Relaxed structures from a DFT study of Ni on Ga's site at the P core of the Lomer edge dislocation in GaP (F-43m)

They can include metastable forms and reference structures, such as a clean host or a free molecule. Learned potentials proposed many of the starting structures, and made any amorphous part.

The defect in the dipole's cell (Ga279NiP280, charge +1, net moment 2 μB), relaxed in r2SCAN:
560
Lattice="19.1433 -19.3605 -1.9294 19.1434 19.3605 1.9258 0 0 15.4207" pbc="T T T"
Ga 19.159 -17.301 -0.003
P 17.352 -15.869 -0.004
P 21.177 -15.92 -0.004
Ga 19.655 -11.772 -0.005
Ga 23.493 -11.809 -0.004
Ga 15.907 -11.674 -0.004
Ga 12.139 -11.514 -0.003
P 25.491 -10.461 -0.004
P 21.592 -10.391 -0.005
P 10.196 -10.266 -0.002
P 14.072 -10.266 -0.004
P 17.816 -10.335 -0.005
Ga 8.284 -6.422 0
Ga 12.119 -6.426 -0.003
Ga 15.876 -6.308 -0.005
Ga 19.601 -6.221 -0.005
Ga 23.457 -6.21 -0.004
Ga 27.381 -6.131 -0.004
Ga 31.318 -6.13 -0.003
P 10.204 -5.174 -0.001
P 6.456 -5.023 0.002
P 13.95 -5.025 -0.004
P 17.662 -4.839 -0.003
P 21.475 -4.826 -0.004
P 25.36 -4.775 -0.004
P 33.342 -4.774 -0.003
P 29.351 -4.662 -0.003
Ga 8.983 -1.202 0.001
Ga 11.42 -1.201 -0.002
Ga 5.313 -0.79 0
Ga 15.1 -0.788 -0.001
Ga 1.461 -0.714 0
Ga 18.965 -0.705 0.003
Ga 35.864 -0.671 -0.004
Ga 22.878 -0.633 0.024
Ga 26.748 -0.58 -0.007
Ga 31.912 -0.578 -0.002
P 24.707 0.83 0.113
P 18.782 -18.647 1.925
Ga 21.393 -14.553 1.923
Ga 17.578 -14.51 1.923
P 23.405 -13.206 1.923
P 19.537 -13.14 1.923
P 15.829 -12.997 1.923
Ga 10.198 -8.975 1.925
Ga 14.069 -8.975 1.923
Ga 17.826 -8.996 1.923
Ga 21.602 -9.001 1.923
Ga 25.486 -9.028 1.924
P 8.267 -7.709 1.927
P 12.137 -7.715 1.924
P 15.943 -7.624 1.922
P 19.692 -7.59 1.923
P 23.532 -7.615 1.923
P 27.418 -7.569 1.924
Ga 10.2 -3.9 1.926
Ga 6.559 -3.715 1.93
Ga 13.845 -3.715 1.922
Ga 17.475 -3.482 1.924
Ga 21.298 -3.45 1.924
Ga 25.239 -3.374 1.924
Ga 33.471 -3.375 1.924
Ga 29.336 -3.226 1.924
P 8.453 -2.441 1.927
P 11.952 -2.442 1.925
P 4.908 -2.127 1.927
P 15.502 -2.128 1.925
P 19.294 -2.063 1.925
P 23.158 -2.038 1.924
P 35.552 -2.034 1.924
P 27.161 -1.93 1.924
P 31.544 -1.932 1.924
Ga 7.86 1.83 1.926
Ga 12.558 1.827 1.926
Ga 3.88 2.014 1.926
Ga 16.553 2.014 1.926
Ga 20.466 2.08 1.925
Ni 24.094 2.083 1.924
Ga 34.509 2.118 1.923
Ga 27.64 2.539 1.924
Ga 30.968 2.576 1.924
P 10.209 2.982 1.926
P 5.99 3.325 1.925
P 14.435 3.321 1.928
P 18.409 3.441 1.928
P 22.292 3.516 1.927
P 25.63 3.635 1.927
P 32.919 3.769 1.923
P 29.293 4.103 1.924
Ga 8.268 7.414 1.926
Ga 12.144 7.413 1.926
Ga 16.059 7.55 1.927
Ga 19.891 7.592 1.928
Ga 23.642 7.683 1.927
Ga 27.397 7.837 1.925
P 10.206 8.877 1.926
P 14.063 8.899 1.927
P 17.956 8.972 1.928
P 21.734 9.024 1.927
P 25.475 9.097 1.926
Ga 16.101 13.149 1.927
Ga 19.955 13.135 1.927
Ga 23.675 13.05 1.928
P 18.083 14.531 1.926
P 21.892 14.519 1.926
P 24.706 0.833 3.735
Ga 12.138 -11.517 3.849
P 10.192 -10.273 3.846
P 14.071 -10.268 3.849
Ga 15.876 -6.308 3.849
Ga 18.965 -0.705 3.847
Ga 22.877 -0.631 3.823
Ga 31.912 -0.578 3.85
P 20.792 0.719 3.848
Ga 21.956 4.857 3.83
Ga 25.621 5.036 3.816
Ga 33.034 5.088 3.849
Ga 29.334 5.354 3.846
P 27.386 6.538 3.837
P 31.269 6.562 3.847
Ga 19.165 -17.302 3.852
P 17.361 -15.869 3.852
P 21.181 -15.92 3.851
Ga 19.655 -11.772 3.85
Ga 23.494 -11.809 3.851
Ga 15.907 -11.674 3.851
P 25.491 -10.461 3.851
P 21.592 -10.391 3.85
P 17.816 -10.335 3.85
Ga 8.284 -6.423 3.855
Ga 12.119 -6.427 3.851
Ga 19.601 -6.221 3.851
Ga 23.457 -6.21 3.851
Ga 27.382 -6.131 3.852
Ga 31.318 -6.13 3.852
P 10.205 -5.175 3.853
P 6.457 -5.023 3.857
P 13.95 -5.025 3.85
P 17.662 -4.839 3.851
P 21.475 -4.825 3.851
P 25.36 -4.775 3.852
P 33.342 -4.774 3.852
P 29.351 -4.662 3.851
Ga 8.983 -1.203 3.854
Ga 11.421 -1.203 3.851
Ga 5.314 -0.789 3.855
Ga 15.099 -0.789 3.851
Ga 1.461 -0.714 3.854
Ga 35.864 -0.671 3.85
Ga 26.749 -0.58 3.854
P 7.424 0.508 3.854
P 12.99 0.504 3.856
P 3.513 0.668 3.854
P 16.905 0.666 3.854
P 34.04 0.784 3.851
P 28.226 1.274 3.851
P 30.465 1.29 3.852
Ga 10.207 4.452 3.853
Ga 6.152 4.712 3.853
Ga 14.26 4.709 3.854
Ga 18.163 4.806 3.852
P 8.247 5.966 3.853
P 12.166 5.964 3.854
P 16.149 6.151 3.855
P 20.006 6.232 3.858
P 23.717 6.363 3.854
Ga 10.206 10.323 3.854
Ga 14.069 10.331 3.854
Ga 17.951 10.359 3.856
Ga 21.727 10.361 3.855
Ga 25.48 10.387 3.853
P 16.022 11.745 3.855
P 23.607 11.736 3.856
P 12.139 11.792 3.854
P 19.862 11.767 3.855
Ga 18.265 15.906 3.854
Ga 22.081 15.875 3.854
P 20.267 17.296 3.853
Ga 24.19 2.09 5.719
P 18.783 -18.647 5.78
Ga 21.395 -14.553 5.779
Ga 17.581 -14.51 5.779
P 23.406 -13.206 5.779
P 19.54 -13.139 5.779
P 15.834 -12.995 5.779
Ga 10.197 -8.981 5.776
Ga 14.069 -8.976 5.777
Ga 17.826 -8.995 5.778
Ga 21.602 -9.001 5.778
Ga 25.486 -9.028 5.779
P 8.268 -7.712 5.782
P 12.136 -7.718 5.777
P 15.943 -7.624 5.777
P 19.692 -7.59 5.778
P 23.532 -7.615 5.779
P 27.418 -7.569 5.779
Ga 10.201 -3.902 5.781
Ga 6.559 -3.715 5.785
Ga 13.846 -3.717 5.777
Ga 17.476 -3.481 5.776
Ga 21.303 -3.435 5.767
Ga 25.235 -3.372 5.778
Ga 33.472 -3.375 5.779
Ga 29.346 -3.229 5.779
P 8.455 -2.442 5.781
P 11.953 -2.443 5.78
P 4.909 -2.127 5.782
P 15.502 -2.128 5.78
P 19.293 -2.058 5.776
P 23.165 -2.011 5.762
P 35.552 -2.034 5.778
P 27.161 -1.934 5.777
P 31.546 -1.931 5.778
Ga 7.861 1.83 5.782
Ga 12.549 1.828 5.782
Ga 3.883 2.014 5.781
Ga 16.532 2.013 5.782
Ga 20.403 2.062 5.776
Ga 34.523 2.116 5.777
Ga 27.697 2.565 5.769
Ga 30.997 2.57 5.777
P 10.206 2.982 5.781
P 5.991 3.325 5.781
P 14.422 3.321 5.783
P 18.379 3.438 5.78
P 22.208 3.491 5.76
P 25.755 3.763 5.774
P 32.94 3.769 5.778
P 29.346 4.115 5.777
Ga 8.268 7.414 5.781
Ga 12.144 7.413 5.782
Ga 16.061 7.549 5.783
Ga 19.894 7.589 5.786
Ga 23.644 7.683 5.781
Ga 27.392 7.827 5.768
P 10.207 8.877 5.781
P 14.064 8.898 5.782
P 17.959 8.97 5.785
P 21.736 9.023 5.783
P 25.476 9.095 5.78
Ga 23.676 13.05 5.784
Ga 16.102 13.149 5.782
Ga 19.956 13.135 5.783
P 18.084 14.531 5.782
P 21.893 14.519 5.782
Ga 19.166 -17.302 7.707
P 17.362 -15.868 7.707
P 21.181 -15.92 7.707
Ga 19.656 -11.772 7.706
Ga 23.494 -11.809 7.706
Ga 15.91 -11.672 7.707
Ga 12.144 -11.513 7.708
P 25.491 -10.461 7.707
P 21.593 -10.39 7.706
P 10.202 -10.263 7.709
P 14.076 -10.264 7.707
P 17.819 -10.333 7.707
Ga 8.285 -6.425 7.71
Ga 12.117 -6.432 7.707
Ga 15.877 -6.309 7.704
Ga 19.604 -6.215 7.702
Ga 23.455 -6.209 7.705
Ga 27.381 -6.13 7.707
Ga 31.32 -6.132 7.707
P 10.205 -5.176 7.709
P 6.459 -5.024 7.712
P 13.948 -5.028 7.706
P 17.662 -4.837 7.705
P 21.478 -4.815 7.699
P 25.358 -4.773 7.706
P 33.343 -4.773 7.707
P 29.352 -4.663 7.707
Ga 8.982 -1.205 7.71
Ga 11.423 -1.206 7.707
Ga 5.314 -0.79 7.71
Ga 15.096 -0.79 7.708
Ga 1.462 -0.714 7.709
Ga 18.956 -0.711 7.706
Ga 22.844 -0.668 7.702
Ga 35.865 -0.672 7.706
Ga 26.785 -0.583 7.703
Ga 31.914 -0.579 7.706
P 7.425 0.507 7.709
P 12.986 0.504 7.71
P 3.514 0.668 7.709
P 16.9 0.665 7.709
P 20.779 0.715 7.706
P 24.666 0.787 7.692
P 34.041 0.785 7.706
P 28.228 1.291 7.705
P 30.468 1.292 7.706
Ga 10.207 4.452 7.709
Ga 6.153 4.712 7.708
Ga 14.259 4.709 7.71
Ga 18.162 4.803 7.708
Ga 21.979 4.838 7.697
Ga 25.654 5.079 7.704
Ga 33.04 5.089 7.705
Ga 29.347 5.36 7.705
P 8.247 5.966 7.709
P 12.166 5.965 7.709
P 16.15 6.15 7.71
P 20.019 6.214 7.708
P 23.721 6.36 7.707
P 27.412 6.563 7.706
P 31.279 6.568 7.705
Ga 10.207 10.323 7.709
Ga 14.07 10.331 7.71
Ga 17.953 10.357 7.712
Ga 21.728 10.361 7.711
Ga 25.482 10.384 7.709
P 16.024 11.744 7.71
P 23.609 11.735 7.711
P 12.14 11.791 7.709
P 19.863 11.766 7.71
Ga 18.265 15.906 7.709
Ga 22.081 15.875 7.709
P 20.267 17.296 7.708
P 18.783 -18.647 9.635
Ga 21.395 -14.553 9.634
Ga 17.582 -14.51 9.634
P 23.406 -13.206 9.634
P 19.54 -13.139 9.634
P 15.834 -12.996 9.634
Ga 10.197 -8.981 9.641
Ga 14.069 -8.975 9.636
Ga 17.829 -8.991 9.633
Ga 21.602 -8.999 9.634
Ga 25.485 -9.027 9.634
P 8.268 -7.711 9.639
P 12.136 -7.718 9.639
P 15.944 -7.622 9.634
P 19.696 -7.582 9.633
P 23.531 -7.613 9.634
P 27.417 -7.568 9.634
Ga 10.201 -3.902 9.637
Ga 6.559 -3.716 9.64
Ga 13.845 -3.717 9.632
Ga 17.474 -3.482 9.634
Ga 21.296 -3.448 9.634
Ga 25.23 -3.375 9.634
Ga 33.473 -3.376 9.634
Ga 29.348 -3.23 9.634
P 8.454 -2.442 9.638
P 11.951 -2.444 9.637
P 4.909 -2.127 9.637
P 15.5 -2.129 9.636
P 19.29 -2.061 9.635
P 23.153 -2.029 9.634
P 35.553 -2.034 9.634
P 27.155 -1.93 9.634
P 31.546 -1.931 9.634
Ga 7.862 1.83 9.637
Ga 12.548 1.828 9.637
Ga 3.883 2.014 9.637
Ga 16.53 2.012 9.637
Ga 20.395 2.056 9.636
Ga 24.18 2.11 9.635
Ga 34.524 2.116 9.633
Ga 27.699 2.568 9.635
Ga 30.998 2.571 9.634
P 10.206 2.981 9.637
P 5.992 3.325 9.636
P 14.421 3.321 9.638
P 18.377 3.437 9.638
P 22.199 3.489 9.637
P 25.758 3.767 9.636
P 32.941 3.769 9.633
P 29.348 4.117 9.634
Ga 8.269 7.413 9.636
Ga 12.145 7.412 9.637
Ga 16.062 7.548 9.638
Ga 19.901 7.579 9.638
Ga 23.644 7.68 9.637
Ga 27.405 7.842 9.635
P 10.207 8.877 9.637
P 14.065 8.897 9.637
P 17.964 8.963 9.638
P 21.737 9.02 9.638
P 25.477 9.093 9.637
Ga 23.677 13.049 9.638
Ga 16.102 13.149 9.637
Ga 19.957 13.135 9.637
P 18.084 14.531 9.636
P 21.894 14.518 9.637
Ga 19.165 -17.302 11.562
P 17.362 -15.869 11.562
P 21.181 -15.92 11.562
Ga 19.655 -11.772 11.561
Ga 23.493 -11.809 11.561
Ga 15.907 -11.673 11.562
Ga 12.138 -11.517 11.566
P 25.491 -10.461 11.561
P 21.592 -10.391 11.561
P 10.191 -10.274 11.572
P 14.071 -10.267 11.564
P 17.817 -10.334 11.56
Ga 8.284 -6.423 11.566
Ga 12.119 -6.426 11.563
Ga 15.877 -6.307 11.561
Ga 19.604 -6.215 11.565
Ga 23.455 -6.209 11.562
Ga 27.381 -6.13 11.562
Ga 31.32 -6.132 11.561
P 10.204 -5.175 11.565
P 6.457 -5.023 11.567
P 13.95 -5.024 11.562
P 17.662 -4.837 11.563
P 21.478 -4.816 11.568
P 25.358 -4.773 11.562
P 33.343 -4.774 11.562
P 29.352 -4.663 11.562
Ga 8.982 -1.205 11.567
Ga 11.421 -1.204 11.564
Ga 5.314 -0.79 11.566
Ga 15.096 -0.79 11.563
Ga 1.462 -0.715 11.565
Ga 18.956 -0.711 11.565
Ga 22.844 -0.668 11.567
Ga 35.865 -0.672 11.562
Ga 26.784 -0.584 11.566
Ga 31.914 -0.579 11.563
P 7.424 0.507 11.564
P 12.987 0.504 11.565
P 3.514 0.667 11.564
P 16.9 0.665 11.565
P 20.779 0.715 11.566
P 24.666 0.787 11.578
P 34.042 0.784 11.561
P 28.228 1.291 11.564
P 30.468 1.292 11.562
Ga 10.207 4.452 11.565
Ga 6.153 4.711 11.564
Ga 14.259 4.708 11.566
Ga 18.162 4.803 11.567
Ga 21.979 4.837 11.576
Ga 25.653 5.079 11.568
Ga 33.04 5.089 11.561
Ga 29.347 5.359 11.564
P 8.247 5.966 11.564
P 12.166 5.964 11.565
P 16.15 6.15 11.566
P 20.019 6.214 11.568
P 23.721 6.36 11.566
P 27.412 6.563 11.565
P 31.279 6.568 11.562
Ga 10.207 10.323 11.564
Ga 14.071 10.33 11.564
Ga 17.953 10.357 11.563
Ga 21.728 10.361 11.565
Ga 25.482 10.384 11.564
P 16.024 11.744 11.563
P 23.609 11.735 11.566
P 12.14 11.791 11.564
P 19.863 11.766 11.564
Ga 18.265 15.906 11.564
Ga 22.081 15.875 11.564
P 20.267 17.296 11.563
P 18.782 -18.647 13.49
Ga 21.393 -14.553 13.489
Ga 17.578 -14.51 13.49
P 23.405 -13.206 13.489
P 19.537 -13.14 13.489
P 15.829 -12.997 13.489
Ga 10.198 -8.975 13.493
Ga 14.069 -8.974 13.489
Ga 17.826 -8.995 13.488
Ga 21.602 -9.001 13.488
Ga 25.486 -9.028 13.489
P 8.267 -7.709 13.493
P 12.137 -7.715 13.491
P 15.943 -7.623 13.488
P 19.692 -7.59 13.488
P 23.531 -7.615 13.489
P 27.418 -7.569 13.489
Ga 10.201 -3.9 13.492
Ga 6.559 -3.715 13.496
Ga 13.846 -3.714 13.489
Ga 17.477 -3.48 13.492
Ga 21.304 -3.436 13.5
Ga 25.235 -3.373 13.49
Ga 33.472 -3.375 13.49
Ga 29.346 -3.229 13.489
P 8.453 -2.442 13.494
P 11.952 -2.441 13.493
P 4.908 -2.127 13.493
P 15.502 -2.127 13.492
P 19.294 -2.058 13.495
P 23.165 -2.012 13.505
P 35.552 -2.034 13.489
P 27.162 -1.934 13.491
P 31.546 -1.931 13.49
Ga 7.861 1.83 13.492
Ga 12.55 1.828 13.492
Ga 3.883 2.014 13.492
Ga 16.533 2.013 13.492
Ga 20.403 2.061 13.496
Ga 34.523 2.116 13.489
Ga 27.696 2.564 13.5
Ga 30.997 2.569 13.492
P 10.207 2.981 13.492
P 5.991 3.325 13.491
P 14.422 3.321 13.494
P 18.379 3.438 13.496
P 22.208 3.491 13.514
P 25.754 3.762 13.498
P 32.94 3.768 13.489
P 29.346 4.114 13.491
Ga 8.268 7.413 13.491
Ga 12.144 7.412 13.492
Ga 16.061 7.549 13.493
Ga 19.894 7.589 13.49
Ga 23.643 7.683 13.493
Ga 27.391 7.826 13.503
P 10.206 8.877 13.492
P 14.064 8.898 13.492
P 17.958 8.97 13.491
P 21.735 9.023 13.492
P 25.475 9.095 13.493
Ga 16.102 13.149 13.491
Ga 19.956 13.135 13.492
Ga 23.676 13.05 13.493
P 18.084 14.531 13.491
P 21.893 14.519 13.492
Ga 24.19 2.088 13.551
P 7.423 0.508 15.419
P 12.99 0.504 15.42
P 3.513 0.667 15.419
P 16.906 0.666 15.42
P 20.793 0.719 15.424
P 34.04 0.784 15.416
P 28.225 1.274 15.417
P 30.464 1.29 15.417
Ga 10.207 4.452 15.42
Ga 6.152 4.712 15.419
Ga 14.26 4.709 15.422
Ga 18.162 4.806 15.424
Ga 21.955 4.857 15.444
Ga 33.034 5.088 15.417
Ga 29.333 5.353 15.422
P 8.247 5.966 15.419
P 12.166 5.964 15.42
P 16.149 6.151 15.421
P 20.005 6.232 15.418
P 23.716 6.363 15.42
P 27.385 6.536 15.434
P 31.269 6.562 15.42
Ga 10.207 10.323 15.419
Ga 14.07 10.331 15.419
Ga 17.951 10.359 15.419
Ga 21.726 10.361 15.421
Ga 25.48 10.387 15.42
P 16.022 11.745 15.419
P 23.607 11.736 15.421
P 12.139 11.792 15.419
P 19.862 11.767 15.42
Ga 18.265 15.906 15.419
Ga 22.081 15.875 15.42
P 20.267 17.296 15.418
Ga 25.62 5.035 15.456
